DFT results

Compound	Space group	System	Method	E_vac − E_F [eV]
GaCuY2	#123	(110) surface, slab thickness = 12.1 Å	LDA	3.64